Computed values

| formula | functional | remark | ΔEr (each adsorbed species calculated separately) [eV] |
|---|---|---|---|
| *HCOOH → *CHOH + *O over Ru(10-15) | rev-vdW-DF2 | not checked against measurements | -0.59 |